Task: estimate the Meep, on r²SCAN with the gap of HSE06 result for K2NiF4-type Ba2ZrO4.
Answer: extinction ratio of the wire grid at 193 nm 23.0 dB and WGP transmittance at 193 nm 21 %

Task: estimate the Boltzmann equation in r²SCAN result for Rb2Sb4O11 in C2/m.
Answer: coherence fraction κ_C/(κ_P + κ_C) at room temperature from r2SCAN BTE calculations 16.13 %, lattice thermal conductivity anisotropy κ_max/κ_min at room temperature (r2SCAN) 1.43, lowest directional κ_L at room temperature (r2SCAN) 1.65 W/m·K, mean relative phonon linewidth at room temperature (r2SCAN) 1.6 % and average κ_L at room temperature (BTE, r2SCAN) 2.02 W/m·K

Q: What does r²SCAN+U give for FeV3(PO4)6 in R3 (remark: the magnetic order is undecided)?
A: The largest site-resolved magnetic moment is 4.09 μ_B, the magnetic polarization J is 0.14 T and the energy of the lowest non-ferromagnetic order relative to the ferromagnetic state is 0.0 meV per magnetic atom.

Q: What does r2SCAN give for InCr(BO3)2 in R-3?
A: The K_0 is 193 GPa.

Task: estimate the r2SCAN result for V5P2N in Pbam.
Answer: elastic shear modulus 126 GPa and elastic modulus 322 GPa

Task: estimate the r2SCAN result for Sr3Cr2S6 in R-3c (remark: without scattering by spins).
Answer: lattice thermal conductivity along the a axis at room temperature from the Boltzmann transport equation with r2SCAN 1.82 W/m·K, κ_ph(300 K) parallel to b from the Peierls–Boltzmann equation at the r²SCAN level 1.82 W/m·K, κ_ph ∥ c (300 K, BTE, r2SCAN) 2.96 W/m·K, isotopically pure average lattice thermal conductivity at room temperature (r2SCAN, BTE) 2.21 W/m·K and r2SCAN-BTE phonon thermal conductivity at room temperature, maximised over all directions 2.96 W/m·K

Q: What does r2SCAN give for triclinic CaGe2O5?
A: The K_0 is 135 GPa.

Q: What does HSE06 give for AgZn2AlTe4 in I-42m?
A: The theoretical VBM–CBM gap is 1.98 eV.

Task: estimate the r2SCAN result for ZrPdSi in Pnma.
Answer: elastic shear modulus 98 GPa and elastic modulus 247 GPa

Task: estimate the isotropic Eliashberg theory in r²SCAN result for TiNbB in Cmcm (spin-orbit: if heavy).
Answer: superconducting transition temperature from isotropic Eliashberg theory 9.1 K

Task: estimate the HSE06 result for ordered Ga0.5Al0.5N in Pna2_1 (temperature: 300).
Answer: κ_L along the highest-κ_L direction (BTE, HSE06, 300 K) 113.82 W/m·K, direction-averaged LTC in the isotopically pure limit at room temperature (phonon BTE at the HSE06 level) 116.43 W/m·K, τ_4ph⁻¹/τ_tot⁻¹ for heat-carrying phonons at room temperature (HSE06, Boltzmann equation) 1.9 %, mean free path above which phonons carry half of the heat at room temperature (Boltzmann transport, HSE06) 815.3 nm, κ_lat (a axis, 300 K, HSE06 BTE) 110.48 W/m·K and κ_ph,b (300 K, HSE06 BTE) 111.13 W/m·K

Q: What does r²SCAN+rVV10 give for Al10Si2O19 in Pm?
A: The lattice thermal conductivity along the a axis at room temperature from the Boltzmann transport equation with r2SCAN is 7.62 W/m·K, the κ_ph(300 K) parallel to b from the Peierls–Boltzmann equation at the r²SCAN level is 34.06 W/m·K, the κ_ph ∥ c (300 K, BTE, r2SCAN) is 7.15 W/m·K, the Λ at κ_cum/κ_L = 0.5 (r2SCAN phonon BTE, 300 K) is 27.2 nm, the isotopically pure average lattice thermal conductivity at room temperature (r2SCAN, BTE) is 16.32 W/m·K and the 4ph scattering rate Γ_4ph normalised by the total rate for heat-carrying modes at room temperature (BTE with r2SCAN force constants) is 7.8 %.

Task: estimate the HSE06 result for CdAlSbS in R3m.
Answer: formation energy from the elements -0.58 eV/atom

Q: What does r2SCAN give for PtAlO4 in I41md?
A: The D_calc is 8.03 g/cc, the decomposition energy (negative if stable) is 13 meV per atom and the cohesive energy E_c is 5.12 eV/atom.

Q: What does r²SCAN+rVV10 give for the BiTeS3(11-1) surface in P2_1/m?
A: The ionization potential (IP) is 5.42 eV.

Task: estimate the r²SCAN's bands fitted to HSE06's (with spin-orbit coupling) result for Bi2OF4 in C2/c.
Answer: HSE06+SOC band gap of the bands used 4.94 eV

Task: estimate the PBEsol result for Th2NiC2 in I4/mmm.
Answer: logarithmic average phonon frequency ω_log 28.6 meV and twice the first moment of the Eliashberg function α²F(ω) 367 meV²

Task: estimate the r2SCAN result for the (01-18) surface of Y4N3 in R-3m.
Answer: work function φ 2.35 eV

Task: estimate the r2SCAN result for RbKP3 in Fmmm.
Answer: magnetic moment 0.00 μB/atom

Q: What does r2SCAN give for the Ca9Sn3O2(01-12) surface in P-3m1?
A: The ionization potential (IP) is 2.01 eV.

Task: estimate the r2SCAN result for the (111) face of protoenstatite (MgSiO3).
Answer: γ_surf 1.36 J/m²

Task: estimate the r²SCAN+U result for Li4Mn3Ti5O16 in Cm.
Answer: elastic shear modulus 69 GPa and elastic modulus 178 GPa

Q: What does r2SCAN give for CrTa2O6 in P4_2/mnm?
A: The K_0 is 226 GPa.

Q: What does r²SCAN's bands fitted to HSE06's (with spin-orbit coupling) give for RuSi2 in Cmce?
A: The HSE06+SOC band gap of the bands used is 1.14 eV.